| Formula | Space group | System | Theory | Remark | Highest phonon wavenumber at q = 0 (without LO–TO splitting) [cm^-1] |
|---|---|---|---|---|---|
| Ag2ZnSiSSe3 | Cm | - | HSE06 | without LO-TO splitting | 476 |
| rhombohedral Ga3Al2N4P | No. 160 | +1% (10-10) biaxial strain | PBEsol | without LO-TO splitting | 700 |